Simulation summary

Calculations on the band of the O-H stretch of OH bonded to Si (one mode per cell) at the reacting site after the step O-H* + MoO2Cl2 → O-MoO2Cl* + HCl on Si(100)-(2×1) with coadsorbed OH and H (one pair per dimer, all OH along one edge of the dimer row) (lateral cell size 1.2 nm²) with rev-vdW-DF2 (remark: not checked against measurements; the product may have lower forms) yield an IR intensity per cell with the field normal to the surface of 15 km/mol.

Calculations on the band of the rock of CH3 bonded to Si (mixed with the antisymmetric Si-C stretch of CH3 bonded to Si; the 3rd highest in wavenumber of 3 such; 2 modes per cell) at the reacting site after the step N-H* + SiMe3(NMe2) → N-SiMe3* + HNMe2 on SiO2(101) (α-cristobalite, 4.9 NH2/nm²) (lateral cell size 1.6 nm²) with rev-vdW-DF2 (remark: not checked against measurements; one of several forms of this termination; the product may have lower forms) yield an IR intensity per cell with the field normal to the surface of 3.1 km/mol.